Simulation summary

transition-state theory on optB88-vdW//r2SCAN+rVV10 gives the reaction O-H* + HfCl4 → O-HfCl3* + HCl at a full inhibitor layer of butanethiol (bound by BuSH + OH* → C4H9S* + H2O; 3.8 per nm²) on hydroxylated (1̄11) surface of monoclinic HfO₂ with terminal and bridging OH coverages of 2.3 and 2.3 nm⁻², respectively (lateral cell area 1.31 nm², under 10 Pa of gas) (remark: not checked against measurements; from a constrained structure, not a true saddle; other bonds change too; the true top may be higher; with estimated vibrations) a log10 of the net rate per site in s⁻¹, ignoring competing reactions (150 °C) of -7.7, a log10 of the net rate per site in s⁻¹, ignoring competing reactions (250 °C) of -6.5 and a log10 of the net rate per site in s⁻¹, ignoring competing reactions (350 °C) of -5.7. transition-state theory on rev-vdW-DF2//r2SCAN+rVV10 gives the reaction O-H* + AlH3(NMe3) → O-AlH2(NMe3)* + H2 (AlH3(NMe3) = trihydrido(trimethylamine)aluminium) on a-SiO₂ with an OH site density of 4.1 sites/nm² (lateral cell area 1.45 nm², under 10 Pa of gas) (remark: this method missed its lab check on sticking probabilities; one patch of a glass that a learned potential made; the slab has a lower form) a log10 of the net rate per site in s⁻¹, ignoring competing reactions (150 °C) of 4.4, a log10 of the net rate per site in s⁻¹, ignoring competing reactions (250 °C) of 4.4, a log10 of the net rate per site in s⁻¹, ignoring competing reactions (350 °C) of 4.2 and a log10 of the net rate per site in s⁻¹, ignoring competing reactions (450 °C) of 3.8. transition-state theory on r2SCAN+rVV10 predicts that the reaction MoO2Br2 → MoO2Br* + Br* at a full inhibitor layer of butanethiol (bound by BuSH → C4H9S* + ½ H2; 6.1 per nm²) on W(110) (clean surface) (lateral cell area 1.48 nm², under 10 Pa of gas) (remark: not checked against measurements; from a constrained structure, not a true saddle; the adsorbed precursor is ionized, so this holds only at about one per cell; the inhibitors move aside, over an unknown barrier; the top may be a constrained point on the way into the layer; with estimated vibrations) has a log10 of the net rate per site in s⁻¹, ignoring competing reactions (250 °C) of -20.3, a log10 of the net rate per site in s⁻¹, ignoring competing reactions (400 °C) of -16.0 and a log10 of the net rate per site in s⁻¹, ignoring competing reactions (550 °C) of -13.3.